Computed values

Crystal; Symmetry; Functional; Result
NbSi3CGe3; Pmm2; DFT (r2SCAN); "mass per unit volume 4.460 g/cm^3; mean distance to the closest neighbouring atom 2.175 Å; lattice parameter a 3.809 Å; length of lattice vector b 7.295 Å; lattice parameter c 5.454 Å; mean distance d_avg of the 2 nearest atoms from the Nb site 2.125 Å"
Pr2AlNiO6; R-3; DFT (PBEsol); "mass per unit volume 7.127 g/cm^3; mean distance to the closest neighbouring atom 1.969 Å; lattice parameter a 5.409 Å; lattice parameter c 12.78 Å; mean bond length at the Al site for 6-fold coordination 1.886 Å"
Zn6Se5O; Pm; DFT (r2SCAN); "mass per unit volume 5.380 g/cm^3; mean distance to the closest neighbouring atom 2.287 Å; lattice parameter a 6.709 Å; length of lattice vector b 3.895 Å; lattice parameter c 9.743 Å; conventional unit cell angle β 103.2 degrees"
Ag8CuNi; Cmmm; DFT (PBEsol); "mass per unit volume 10.57 g/cm^3; mean distance to the closest neighbouring atom 2.718 Å; mean bond length at the Cu site for 12-fold coordination 2.708 Å; mean bond length at the Ni site for 12-fold coordination 2.708 Å"
Cd4SnSSe4; R3m; DFT (PBEsol); "mass per unit volume 6.767 g/cm^3; mean distance to the closest neighbouring atom 2.798 Å; lattice parameter a 3.998 Å; lattice parameter c 48.73 Å; mean distance d_avg of the 6 nearest atoms from the Cd site 2.809 Å"
NbVN2; P3m1; DFT (PBEsol); "mass per unit volume 6.148 g/cm^3; mean distance to the closest neighbouring atom 1.891 Å; lattice parameter a 3.070 Å; lattice parameter c 5.687 Å; mean distance d_avg of the 4 nearest atoms from the V site 1.896 Å"
La2PdCu; P4/mmm; DFT (r2SCAN); "mass per unit volume 7.596 g/cm^3; mean distance to the closest neighbouring atom 3.164 Å; lattice parameter a 3.679 Å; lattice parameter c 7.230 Å; mean distance d_avg of the 14 nearest atoms from the Pd site 3.383 Å"
InGa; P-6m2; DFT (r2SCAN); "mass per unit volume 6.769 g/cm^3; mean distance to the closest neighbouring atom 3.159 Å; lattice parameter a 3.192 Å; lattice parameter c 5.131 Å; mean distance d_avg of the 12 nearest atoms from the In site 3.175 Å"